fluorinated m-HfO2(001) with 7.6 bridging F nm⁻², plus 5.7 nm⁻² O → 2 F replacements, recoil ejection of HfF from the surface, outward-normal kick to HfF (2× Hf-O, 5× Hf-F surface bonds, Hf at −1.61 Å relative to the highest atom), 1.06 nm² cell area, 0 K, one trajectory, 7.658 eV recoil, fragment comprising the kicked atoms and ligands that remained bound to them, less any that dissociated
functional: r²SCAN molecular dynamics
remark: may be off, as the trajectory didn't conserve energy well
kinetic energy associated with the fragment's normal velocity at 20.04 fs: 6.46 eV
kinetic energy associated with the fragment's normal velocity at 41.04 fs: 4.83 eV
kinetic energy associated with the fragment's normal velocity at 65.04 fs: 3.48 eV
kinetic energy associated with the fragment's normal velocity at 98.04 fs: 2.04 eV
kinetic energy associated with the fragment's normal velocity at 137.04 fs: 1.11 eV
kinetic energy associated with the fragment's normal velocity at 188.04 fs: 0.87 eV